DFT results

| Compound | Symmetry | Functional | Remark | Result |
|---|---|---|---|---|
| Na2AgNbO4 (sodium silver niobium oxide) | I-42m | HSE06 | - | lowest optical-branch frequency at the BZ center (negative for an imaginary mode) 50.55 1/cm |
| CoWN2 (cobalt tungsten nitride) | P6_3mc | MS-PBEl | not the ground state | magnetic moment per atom 0.66 μB per atom |